Crystal, Case, Functional, Remark, Result
α-cristobalite SiO2(101) surface with 4.9 single silanol groups per nm², "band of the rock of CH3 bonded to C (mixed with the wag of CH2 bonded to C and Si; C-C stretch of CH2 bonded to C and Si; the higher in wavenumber of 2 such; one mode per cell) at the reacting site after the step O-H* + Si(nPr)Cl3 → O-Si(nPr)Cl2* + HCl, simulation cell of 1.6 nm²", PBEsol, such values missed their lab check in r2SCAN+rVV10; the product may have lower forms, harmonic wavenumber 1056 cm^-1
"H-saturated Si(100)-2×1 (two H per dimer, one on each Si)", "band of the antisymmetric Si-Cl stretch of Cl bonded to Si (one mode per cell) at the reacting site after the step Si-H* + Si(nPr)Cl3 → Si-Si(nPr)Cl2* + HCl, simulation cell of 1.2 nm²", r²SCAN+rVV10, the product may have lower forms, harmonic wavenumber 545 cm^-1; harmonic band position after H → D exchange 543 cm^-1